DFT results

When an iridium-on-indium substitution in bixbyite In2O3 (Ia-3, #206) (charge +1, spin 1/2, on the In site with 6 O at a mean 2.18 Å, about Ci symmetry, nucleus: Ir with 6 O at 2.00 to 2.06 Å, part of the defect and with the most spin) is calculated with HSE06 (remark: transition-metal guests' couplings missed their lab check; much of the isotropic part may be the PAW potential's error; the PAW potential made test molecules' isotropic parts too large; the orbital term is left out, and may be large; the isotropic part lacks core polarization; in a test radical the isotropic part was over 25% off the all-electron value), the principal ¹⁹³Ir hyperfine coupling constant (smallest in magnitude) is -46.0 MHz, the intermediate-magnitude principal value of the ¹⁹³Ir hyperfine tensor is -52.3 MHz and the principal ¹⁹³Ir hyperfine coupling constant (largest in magnitude) is -120 MHz.